Within DFT-r2SCAN, an In atom (bonded to 6 O; 2.92 Å from the defect) at an O vacancy with one H 2.6 Å away (charge -1; as H on metal; the missing O was bonded to 3 In and 1 Zn; the metals nearest to the vacant site are Ga at 1.7 Å, In at 1.7 Å, In at 2.5 Å, In at 2.9 Å and Zn at 3.2 Å) in amorphous multicomponent oxide with In, Ga and Zn cations in a mole ratio of 4:1:1 (remark: not checked against measurements; a learned potential made the glass; metals trap two of the electrons, and in HSE06 such forms are almost never as stable as charge +1; without the cell's charged background, about 0.2 eV higher per unit of positive charge; with the core hole its sign may differ) is found to have an initial-state In 1s core-level binding energy shift relative to the In average in the defect-free film of -0.02 eV and a change in the atom's initial-state In 1s binding energy on introducing the defect of -0.14 eV.
Within B3LYP-D4/C-PCM with 12 explicit outer waters, aqueous [Ce(SO4)(OH)(H2O)7]⁺ (tricapped trigonal prismatic, singlet, ligand bound by 1 sulfuryl O; ligand, in any protonation state: sulfate) is found to have a mean Ce–ligand bond length via the sulfuryl O donors of 2.305 Å, a ⟨r(Ce–OOH)⟩ of 2.129 Å, a mean cerium–oxygen distance for inner-sphere water ligands of 2.541 Å, a hydrogen-bond number NHB (donor: solute, acceptor: outer waters) of 12 and a number of solute–outer water hydrogen bonds with the solute as acceptor of 7.
An O atom (bonded to 1 In, 2 Ga and 1 Zn; 3.77 Å from the defect) at an O vacancy (charge +2; the missing O was bonded to 4 Zn; nearest metals Zn at 1.9 Å, Zn at 2.0 Å, Zn at 2.2 Å, Zn at 2.5 Å and Zn at 3.4 Å) in amorphous multicomponent oxide with In, Ga and Zn cations in a mole ratio of 1:1:4 was studied in DFT-r2SCAN (remark: such values missed their lab check; a learned potential made the glass; includes a lasting rearrangement of the glass), where its oxygen-17 quadrupolar coupling C_Q equals 4.07 MHz and its quadrupolar asymmetry equals 0.55.
Within HSE06 on r2SCAN+rVV10 geometries, La-doped antipolar orthorhombic Pbca HfO2 with 6.25% La on the cation sites and 1.56% charge-compensating O vacancies on the O sites (epitaxially strained to the (111) plane of the polar phase at +3% biaxial strain, in its own lowest-energy orientation, single Hf30La2O63 SQS) (remark: not checked against measurements) is found to have a film energy relative to the polar orthorhombic phase (Pca2_1) film of -9.1 meV per formula unit.
a 4-atom Fe cluster on the bare GaN(10-10) surface (lowest-energy flat-lying configuration) was studied in r2SCAN+rVV10 (remark: the flat form isn't level), where its r_min(Fe-Fe) within the cluster equals 2.32 Å, its d_min(N_surf) equals 1.90 Å, its total Bader charge of the cluster equals 1.49 e, its cluster-projected net spin moment, Hirshfeld scheme equals 6.7 μB and its energy to detach the cluster from the support with its shape held frozen (positive if bound) equals 8.26 eV.
the first transition state in the aqueous cleavage of the Hf-O bond of HfF3-OSi(OH)3 (a cluster model of a silicate of Hf) by H2O2 (keeping its O-O bond) (3 further explicit waters, etchant at 1 mol/L, a path on which the metal first binds the new group; at this point: Hf-O forms) was studied in B3LYP-D4/C-PCM, where its angle between the forming bond and the leaving-group bond equals 72 deg.
interstitial Co in amorphous TiSi2O6 (in the +2 charge state, mean over the most stable site of each cell) was studied in DFT-r2SCAN (remark: this method missed its lab check; a learned potential made the glass), where its separation of the cobalt atom from its closest neighbor equals 1.90 Å.
Within rev-vdW-DF2, niobium cluster (n = 2) on a bare monoclinic-phase HfO2(-111) substrate (lowest-energy isomer identified, without surface reaction) (remark: the same calculation in r2SCAN+rVV10 missed its lab check; rests on an intact structure that is metastable against reacting with the surface) is found to have an island binding energy per atom with respect to well-separated adatoms (> 0 if bound) of 1.56 eV and a dissociation energy for loss of one atom as an isolated adatom of 3.13 eV.